With PBE, we obtain for a 2D sheet of niobium tungsten selenide NbWSe4 in #8 (2 layers) a D(E) averaged from about 0.2 eV below to about 0.2 eV above EF of 0.540 states/eV per atom.

With PBEsol, we obtain for Al_Pb in PbSi2N4 in #122 (1 in 4) (remark: doubtful) a net spin magnetic moment per cell of 0.912 μB.